Task: estimate the PBE result for a neutral carbon vacancy (site 1 of 6) in trigonal PbSi5C6 (P3m1) (pure-element reservoirs, 36-atom supercell).
Answer: E_f -2.18 eV